At the LDA on r2SCAN+rVV10 geometries level, a free-standing (001) film of 6 cation layers cut from monoclinic (P21/c) Hf0.5Zr0.5O2 (Hf and Zr in alternate planes, 2×1 cell, bare, doped with 2 Sc for Hf and 1 O vacancy per 53 Å² cell, dopants in the second cation layer at the face with the lower vacuum level before doping) (remark: not checked against measurements) shows a Sc solution energy with bixbyite Sc2O3 as source and monoclinic HfO2 as sink of 0.481 eV per Sc and a change in vacuum level difference upon doping (initially higher-E_vac face minus initially lower-E_vac face) of -0.40 eV.